Computed values

When a nanosheet of Hf₂Se₈TaZr (uniaxial ΔL/L_0 = -0.5% along the in-plane direction orthogonal to a shortest lattice vector) is calculated with WC, the average DOS within approximately ±0.2 eV of the Fermi level is 0.305 states/eV per atom.
We ran r²SCAN on famatinite Cu3SbS4 (space group I-42m) (-1.5% biaxial strain in the (100) plane) and found that its average DOS within approximately ±0.2 eV of the Fermi level is 0.136 states/eV per atom, its elastic strain energy is 2.458 meV/atom and its average in-plane normal stress (+ tensile, − compressive) is -1.323 GPa.
When Cr₂TaW₂ (space group I4/mmm, No. 139) is calculated with PBE+SOC, the average DOS within approximately ±0.2 eV of the Fermi level is 0.451 states/eV per atom.
We ran GGA-PBEsol on B₂MnTa (space group Amm2, No. 38) and found that its average DOS within approximately ±0.2 eV of the Fermi level is 0.543 states/eV per atom, its mean Fermi velocity ⟨v_F⟩ is 3.089 10⁵ m/s, its electron spin polarization in an energy window around E_F is 35.29 % and its maximum local spin moment is 1.622 μ_B.
We ran rev-vdW-DF2 on AlBrCuN (space group R3m, No. 160) and found that its average DOS within approximately ±0.2 eV of the Fermi level is 0.385 states/eV per atom and its mean Fermi velocity ⟨v_F⟩ is 3.038 10⁵ m/s.
When Hf₂Se₆Sn (space group Immm, No. 71) (pressurized to 2 GPa) is calculated with GGA-PBE, the average DOS within approximately ±0.2 eV of the Fermi level is 0.414 states/eV per atom.
We ran GGA-PBEsol on Hf₂N₄TiZr (space group Cm, No. 8) ((010)-plane biaxial strain: +1.5%) and found that its average DOS within approximately ±0.2 eV of the Fermi level is 0.362 states/eV per atom, its elastic strain energy is 8.108 meV/atom and its average in-plane normal stress (+ tensile, − compressive) is 7.810 GPa.
When BLaRh₃ (space group Pm-3m, No. 221) is calculated with GGA-PBE, the average DOS within approximately ±0.2 eV of the Fermi level is 0.717 states/eV per atom.